Simulation summary

MgHgO2 (R-3m) (at 4 GPa) was studied in HSE, where its a equals 3.161 Å, its c equals 17.99 Å, its volumetric mass density equals 8.220 g cm⁻³, its mean NN distance equals 2.003 Å and its relative volume change equals -3.835 %. MoN2F4 (P-1, No. 2) was studied in rMS-RPBEl (remark: doubtful), where its effective mass of electrons equals 5.67 mₑ.